Calculated properties

Tl2PtI2Cl4 (space group No. 139) | r2SCAN+rVV10 | E_f: -0.82 eV atom⁻¹
Li3Zn2SbO6 (space group No. 12) | r2SCANh | computed band-gap energy: 4.41 eV
Sc2V5O8 (space group No. 21) | r2SCAN+U | magnetization M: 0.00 μ_B/atom
KSr2Bi6 (space group Cmcm) | r2SCAN | E_f: -0.54 eV atom⁻¹
Ta5B3C (space group P63/mcm) | r2SCAN | volume: 12.2 A^3/atom
Li3La3Bi4 (space group I-43d) | PBE | volume: 27.0 A^3/atom
BaYb4O5 (space group No. 12) | r2SCAN | maximum magnetic moment on an individual atom: 0.10 μ_B
NiMnCl4 (space group P21212) | r2SCAN+U+rVV10 | magnetization M: 0.00 μ_B/atom